Computed values

formula	symmetry	system	theory	remark	result
BiSn3Rh4Sr2	P-4m2	v_Sr⁰ center, 30-atom cell, from the pure elements	optB88-vdW	doubtful: it includes the strain energy of another functional's geometry	energy of formation 3.35 eV
orthorhombic perovskite SZO	Pnma	Bi_Sr center, 1 in 8	PBEsol	-	total spin moment ms of the cell 1 μ_B